At the HSE06 level, a Ge3≡Ge• dangling bond near the GeO₂/Ge(001) interface (1.5 Å into the Ge from interface 2, total charge +1, reaction: Ge-H → bare Ge + H in a nearby bond) (remark: one path at one site in one model; more than one step, with one saddle converged; a carrier stays in the bands, so the reacting atoms have another charge; not checked against measurements) shows a forward barrier of 1.77 eV.
According to r2SCAN-D4/SMD//B3LYP-D4 with no outer waters, the aqueous equilibrium [In(H2O)6]³⁺ + C2H3N4⁻ ⇌ [In(C2H4N4)(OH)(H2O)4]²⁺ + H2O (ligand, in any protonation state: 3-amino-1,2,4-triazole) (remark: the same calculation in ωB97M-V/SMD missed its lab check; the method's mean absolute error on like measurements is 8.8 log units) has a log10 of the binding constant at 25 °C of 23.1.
According to HSE06 on r2SCAN+rVV10 geometries, m-HfO₂ (P21/c) with Si on 6.25% of cation sites, arranged so the dopants fill neighbouring cation planes in turn, the planes normal to the polar phase's b axis (Hf₃₀Si₂O₆₄ supercell, zero stress) (remark: not checked against measurements) has a calculated band gap (counting any defect levels) of 5.83 eV.
According to r2SCAN, an In atom (bonded to 5 O; 3.90 Å from the defect) at an O vacancy holding two H (charge +2; as one H on metal and a hydroxyl; the missing O was bonded to 2 In, 1 Ga and 1 Zn; nearest metals Zn at 2.0 Å, Ga at 2.1 Å, In at 2.6 Å, In at 2.7 Å and Ga at 3.3 Å) in amorphous InGaZnO4 of low density (4.75 g/cm³) (remark: not checked against measurements; a learned potential made the glass; without the cell's charged background, about 0.2 eV higher per unit of positive charge; with the core hole its sign may differ) has an initial-state In 1s binding-energy shift (relative to its element's mean in the defect-free film) of -0.11 eV and an initial-state In 1s binding-energy shift (relative to the same atom without the defect) of 0.16 eV.
According to r2SCAN, C substituting for Si at the coincidence interface of tetragonal MoSi2(110) with Ti-terminated TiN(111) (most stable site, one solute atom per 0.71 nm², matched at 4:9 surface cells, rotated by 0.1°, TiN strained by 0.9% and 0.6%) (remark: an idealized interface, with no sites tried inside the TiN) has a shortest C-Si distance from the solute of 1.89 Å, a shortest C-Ti distance from the solute of 2.17 Å, a shortest C-Mo distance from the solute of 2.38 Å, a Bader charge of the C solute of -1.97 e and a Voronoi volume of the C solute of 12.4 Å³.
According to transition-state theory on rev-vdW-DF2 on r2SCAN+rVV10 geometries, one Kr atom in 7 at.% F-doped silica glass (SiOF) modeled as Si₃₆F₈O₆₈ (remark: not checked against measurements; the glass is a bond-switching model; uncertain by an order of magnitude or more; a real film may be far more permeable) has a log10 of the permeability in mol/(m s Pa) (dilute gas, 200 °C, median over 5 cells) of -25.2, a log10 of the permeability in mol/(m s Pa) (dilute gas, 400 °C, median over 5 cells) of -21.9 and a log10 of the permeability in mol/(m s Pa) (dilute gas, 900 °C, median over 5 cells) of -18.6.
According to ωB97X-D3(BJ), gaseous HfF2(NH2)⁻ (singlet, anion of: amidodifluorohafnium) has a Hf-F distance (center to ligand) of 1.956 Å, a Hf-N distance of 2.073 Å, a F-Hf-F angle of 117 degrees and a F-Hf-N angle of 121 degrees.
According to DD-r2SCAN, Fe substituting for Si in 4H-carborundum (P6₃mc) (global-minimum configuration found for each charge state) (remark: the spin is unsure; not checked against measurements) has a transition level above valence band (+1/0) of 0.68 eV, a pressure coefficient of the transition level's height above the valence band (+1/0) of 7 meV/GPa and a pressure coefficient of the transition level's depth below the conduction band (+1/0) of -4 meV/GPa.
At the r2SCAN+rVV10 on rev-vdW-DF2 geometries level, an ordered monolayer of the thiol C4H10S (R-SH → RS* + ½ H2, R = butyl) on bare Ir(111) (3.93 molecules per nm², 1 per cell) (remark: not checked against measurements; a thicker slab probably binds a little more strongly) shows a reaction energy per molecule (from the uncoated surface and the gas, negative if favourable) of -2.19 eV.
At the optB88-vdW//r2SCAN+rVV10 level, MoO2Cl2 adsorbed on a full inhibitor layer of benzaldehyde (bound by benzaldehyde → C7H5O* + ½ H2; 2.0 per nm²), less one molecule per cell, on Mo(110) (clean surface) (1.54 nm² surface unit cell) (remark: not checked against measurements) shows a molecular adsorption energy (negative if bound) of -4.43 eV.
At the r2SCAN+rVV10//rev-vdW-DF2 level, gaseous VOF3 in the saturated vapor over solid VOF3 (layer structure, SG P21/c, 4 f.u./primitive cell) (remark: the same calculation in rev-vdW-DF2 missed its lab check on differences between like compounds; melting and decomposition are ignored; the volume may be wrong, to judge by measurements) shows a mole fraction (at the temperature where the vapor pressure is 1 Torr) of 1.
According to rev-vdW-DF2, Cu(110) with one Cu atom 2.5 Å below the surface replaced by Ga has a height of Ga above the clean surface's top atoms of -2.47 Å, a displacement of Ga from the lattice site of 0.00 Å, a distance from Ga to the nearest Cu of 2.51 Å, a Bader charge of Ga of 0.29 e and a largest displacement of a host atom of 0.04 Å.
According to r2SCAN, an O–B defect pair (O_{N}–B_{Si}) in beta-trisilicon tetranitride (charge 0, Cs symmetry, atom: the defect's O, with 2 Si as neighbours) has a single-atom (Einstein) wavenumber (stiffest axis, with all other atoms held) of 867 cm-1, a single-atom (Einstein) wavenumber (middle axis, with all other atoms held) of 521 cm-1 and a single-atom (Einstein) wavenumber (softest axis, with all other atoms held) of 365 cm-1.
According to PBEsol + Boltzmann transport with a constant mean free path, hexagonal YMgZn (P6̄2m) (at the r2SCAN equilibrium geometry) (remark: the same calculation in r2SCAN missed its lab check; so anisotropic that a polycrystal's value can lie far from the mean) has an apparent carrier density from the size of the mean Hall coefficient at 295 K of 1.07 ×10²² cm⁻³ and a Hall mobility at 295 K per nm of mean free path of 3.39 cm²/(V s).
At the ωB97M-V//ωB97X-D3(BJ) level, the gas-phase protolysis SiH2I2 + N2H4 → SiH2INHNH2 + HI (remark: this method missed its lab check on activation energies; the saddle lies below the separated products) shows an activation enthalpy at 298 K (from separated reactants, singlet path) of 4.7 kJ/mol.
According to LAK on r2SCAN geometries, an O atom (neighbours Ga at 1.82 Å (which has 4 O), Ga at 1.92 Å (4 O), Zn at 2.08 Å (4 O), Zn at 2.30 Å (3 O); 2.85 Å from the defect) at interstitial H (charge -1; as H on metal; nearest metals Zn at 1.6 Å, Zn at 2.7 Å, Zn at 2.8 Å, Zn at 3.0 Å and Zn at 3.2 Å) in amorphous Ga-Zn-O with Ga:Zn = 1:5 (remark: such values missed their lab check; a learned potential made the glass; usually not the lowest form at this charge; includes a lasting rearrangement of the glass) has a quadrupole coupling C_Q of ¹⁷O of 1.40 MHz and a field-gradient asymmetry η of 0.30.
According to scalar-relativistic r2SCAN, an isolated pair of neutral I and Bi atoms (lowest electronic state found) has a highest occupied orbital energy (0.9 Å apart) of -2.42 eV, a highest occupied orbital energy (1 Å apart) of -2.74 eV, a highest occupied orbital energy (1.1 Å apart) of -3.02 eV, a highest occupied orbital energy (1.2 Å apart) of -3.28 eV, a highest occupied orbital energy (1.3 Å apart) of -3.50 eV and a highest occupied orbital energy (1.4 Å apart) of -3.67 eV.
According to HSE06 on r2SCAN geometries, an O atom (bonded to 1 In, 1 Ga and 2 Zn; 2.99 Å from the defect) at an O vacancy holding one H (charge -1; as H on metal; the missing O was bonded to 2 In and 1 Zn; nearest metals In at 1.6 Å, In at 2.1 Å, In at 2.2 Å, Zn at 2.6 Å and Zn at 3.1 Å) in amorphous In-Ga-Zn oxide (In:Ga:Zn = 3:1:1) (remark: such values missed their lab check; a learned potential made the glass; it may ionize in a larger cell; metals trap two of the electrons, and in HSE06 such forms are almost never as stable as charge +1) has a quadrupole coupling C_Q of ¹⁷O of 1.69 MHz.
According to RPBE//r2SCAN+rVV10, the etch step (*O)2SiF2 + CH3F(g) → (*O)SiF3 + *OCH3 (CH3F breaking the Si-O back bond) on amorphous SiO2 with 4.1 F per nm² (at the Si that starts bonded to F at 1.56, F at 1.58, O at 1.60 and O at 1.61 Å, whose 1.61 Å bond breaks, 1.45 nm² cell) (remark: r2SCAN+rVV10 missed its lab check on barriers; one patch of a glass that a learned potential made; one site of one small amorphous model; the surface is metastable, as it has a lower form) has an activation barrier (from the adsorbed state) of 2.54 eV, a transition-state energy (relative to the separated reactants) of 2.80 eV, a reverse barrier of 2.43 eV and an overall barrier (largest rise from any state to a later one) of 2.80 eV.
According to r2SCAN, wurtzite GaN alloyed with Mg and Zr at 16.7% and 16.7% of the cation sites, respectively (film orientation (0001), -2% biaxial strain, single quasi-random Ga₃₂Mg₈Zr₈N₄₈ supercell, mono-domain) (remark: not checked against measurements) has a piezoelectric constant e33 of 1.15 C/m², a piezoelectric constant e31 of -0.62 C/m², a piezoelectric constant e15 of -0.40 C/m² and a piezoelectric constant e31,f of a clamped film of -1.08 C/m².
At the scalar-relativistic Hartree-Fock level, a two-atom system of uncharged O and Kr in free space (lowest electronic state found, head-on collision, vs. center-of-mass energy) (remark: not checked against measurements) shows a distance of closest approach (at 1000 eV) of 0.4205 Å and a distance of closest approach (at 3000 eV) of 0.2719 Å.
At the transition-state theory on r2SCAN+rVV10 level, the reaction B-C + H2O → B-OH + H-C of one molecule with one B-C bond in amorphous SiBCN network in which 8% of the atoms are hydrogen (simulation cell Si₂₈B₂₄N₅₄C₈H₁₀) (single bond of length 1.59 Å chosen for a low saddle-point energy, nearest neighbours 2 N and 1 C for the attacked B, 3 B and 1 Si for the leaving C, angles to the bond at the latter 99°, 116° and 126°) (remark: not checked against measurements; the glass is a bond-switching model; no tunnelling or back reaction) shows a log10 of the prefactor in s⁻¹ (including the zero-point term, 25 °C) of 15.4, a log10 of the prefactor in s⁻¹ (including the zero-point term, 400 °C) of 14.2 and a log10 of the prefactor in s⁻¹ (including the zero-point term, 900 °C) of 14.0.
At the harmonic transition-state theory on optB88-vdW//rev-vdW-DF2 level, the reaction Ir(Me-amd)(CO)2* → Ir(CO)2* + Me-amd* on Al/Ir-terminated IrAl(110) (Me-amd: N,N'-dimethylacetamidinate) (remark: the same calculation in rev-vdW-DF2 missed its lab check on barriers) shows a log10 of the forward rate constant in s⁻¹ (200 °C) of 9.9, a log10 of the forward rate constant in s⁻¹ (300 °C) of 10.4, a log10 of the forward rate constant in s⁻¹ (400 °C) of 10.7, a log10 of the backward rate constant in s⁻¹ (300 °C, per site at unit coverages) of 6.3 and a log10 of the reaction probability per collision from the gas (300 °C) of 0.0.
According to scalar-relativistic Hartree-Fock, a two-atom system of uncharged Ir and Bi in free space (lowest electronic state found, head-on collision, vs. center-of-mass energy) (remark: not checked against measurements; lacks spin-orbit coupling, which matters here) has a distance of closest approach (at 1 eV) of 2.267 Å, a distance of closest approach (at 3 eV) of 2.106 Å, a distance of closest approach (at 10 eV) of 1.860 Å, a distance of closest approach (at 30 eV) of 1.612 Å and a distance of closest approach (at 100 eV) of 1.324 Å.
According to LAK + Boltzmann transport with a constant relaxation time, alpha-LuAlB₄ (relaxed using the r2SCAN functional, c the shortest axis and b the longest) (remark: the same calculation in r2SCAN missed its lab check on Hall coefficients for a constant mean free path; the mean Hall coefficient's sign depends on the scattering that is assumed; so anisotropic that a polycrystal's value can lie far from the mean) has an ordinary weak-field Hall coefficient at 295 K (negative if electron-like) (field along a) of 4.29 ×10⁻¹⁰ m³/C, an ordinary weak-field Hall coefficient at 295 K (negative if electron-like) (field along b) of -1.76 ×10⁻¹⁰ m³/C, an ordinary weak-field Hall coefficient at 295 K (negative if electron-like) (field along c) of -7.40 ×10⁻¹⁰ m³/C and an ordinary weak-field Hall coefficient at 295 K (negative if electron-like) (averaged over directions) of -1.62 ×10⁻¹⁰ m³/C.
According to PBEsol on r2SCAN geometries, Si at an W site in a-W₂N (mean of the per-site values) (remark: not checked against measurements; a learned potential made the glass; some hops end in hardly any well; sites were chosen for an easy hop of the host's atom) has a barrier to hop into a neighbouring W vacancy of 1.25 eV.
At the r2SCAN-D4//ωB97X-D3(BJ) level, dissociative electron capture by SiH₃(NC₄H₈) in the gas phase giving SiH₃ + NC₄H₈⁻ (ligand: pyrrolidino) (remark: not checked against measurements) shows a thermochemical threshold energy at 0 K of 2.94 eV.
At the a mean-field microkinetic model on RPBE//rev-vdW-DF2 (worse than guessing on published processes) level, thermal ALD of RhAl on Al/Rh-terminated RhAl(110) from RhCp(CO)2, then AlCl3, then H2 (doses: 10 Pa for 2 s then 100 Pa for 10 s then 100 Pa for 10 s, with 5 s purges) (remark: this model missed its lab check; the model has no sink for the precursor's carbon, so any that stays limits growth; self-limited growth, off the film's composition) shows a net Al growth per cycle (400 °C) of 0.17 atoms/nm² and a net Rh growth per cycle (400 °C) of 2.9 atoms/nm².
According to ωB97X-D3(BJ), gaseous CF3CH2CF3 (name: 1,1,1,3,3,3-hexafluoropropane) has a Hirshfeld charge on each F atom of -0.08 e, a Hirshfeld charge on each C atom that bears no H of 0.21 e and a Hirshfeld charge on the CH2 group of 0.04 e.
According to HSE06 on r2SCAN+rVV10 geometries, Hf₀.₅Zr₀.₅O₂ in the antipolar Pbca structure with a cation-site Ce doping level of 6.25% (εxx = εyy = -3% referred to the polar phase's (111) plane, this phase's own lowest-energy orientation, one SQS realization, Hf₁₅Zr₁₅Ce₂O₆₄) (remark: not checked against measurements) has a calculated band gap (counting any defect levels) of 4.32 eV.
At the r2SCAN level, Ti at the coincidence interface of Mo(110) with O-terminated α-quartz SiO2(0001) (most stable site, one solute atom per 1.19 nm², matched at 17:6 surface cells, rotated by 4.7°, SiO2 strained by -0.9% and -4.3%) (remark: an idealized interface, with no sites tried inside the SiO2; the partner has distorted) shows a shortest Ti-O distance from the solute of 1.97 Å, a shortest Ti-Mo distance from the solute of 2.67 Å, a Bader charge of the Ti solute of 1.44 e and a Voronoi volume of the Ti solute of 15.5 Å³.
At the ωB97M-V//ωB97X-D3(BJ) level, H atom elimination from SiH(NCO) upon gas-phase electron capture to leave the Si(NCO)⁻ anion (remark: not checked against measurements) shows a thermochemical threshold energy at 0 K of 1.98 eV.